formula, symmetry, functional, result
YGa6, "P4/nbm, no. 125", DFT-r2SCAN, highest zone-centre vibrational wavenumber excluding the longitudinal-optical (LO) shift 263 cm^-1
Ca5MgO6, "C2/m, no. 12", r²SCAN+rVV10, bulk modulus K 125 GPa
Ru4Ir3 (10-11), "R-3m, no. 166", DFT-r2SCAN, surface formation energy 2.97 J m-2
Zn4TeS3, "P-43m, no. 215", r²SCAN+rVV10, formation energy per atom -0.81 eV/atom